Calculated properties

Within DFT-r2SCAN, CoRh₃Ga₂ (space group P4/mmm, no. 123) is found to have a volume of 13 Å³ per atom.
Within DFT-r2SCAN, MnPd₅Zn₄ (space group P4/mmm, no. 123) is found to have a volume of 14 Å³ per atom.
La₂MnO₅ (space group P2₁/c, no. 14) was studied in r2SCAN+U, where its volume equals 13 Å³ per atom.
Within DFT-r2SCAN, CaLa6Mg5 (space group Cmmm) is found to have a volume of 33 Å³ per atom.